Calculated properties

Q: What does LDA give for Y$_{4}$Ti$_{4}$Pb$_{3}$Ge (I4mm)?
A: The electronic density of states near the Fermi level (within about 0.4 eV) is 1.148 states/eV per atom and the maximum atom-resolved spin moment is 0.000 μ_B.